Computed values

formula, system, theory, remark, "log10 k_fwd (s⁻¹ per site, unit coverages) at 200 °C", "log10 k_fwd (s⁻¹ per site, unit coverages) at 300 °C", "log10 k_fwd (s⁻¹ per site, unit coverages) at 400 °C"
the reaction Ir(acac)(CO)2* + O* → Ir(CO)2* + CH3C(O)2CHC(CH3)O* on Ir(111) precovered with 7.4 O per nm², "1.61 nm² cell, acac: acetylacetonate", harmonic transition-state theory on RPBE//rev-vdW-DF2, "the barrier may be far too high, as the path may not begin at the reactant's lowest pose; the barrier may be too low, as DFT didn't follow the whole path; DFT didn't follow the whole path; may be too fast, as any rise to the separated fragments isn't counted", -20.3, -14.6, -10.6